At the r2SCAN+rVV10 level, trimethylgallium, Ga(CH3)3, on bare Co(0001) (coverage 1.19 per nm², intact) (remark: at best metastable, as a reacted form is lower in r2SCAN+rVV10) shows a shortest bond from adsorbate Ga to surface Co of 2.57 Å, a shortest bond from adsorbate C to surface Co of 2.34 Å, a largest change in Ga-C bond length on adsorption of 0.112 Å and a largest change in C-H bond length on adsorption of 0.025 Å.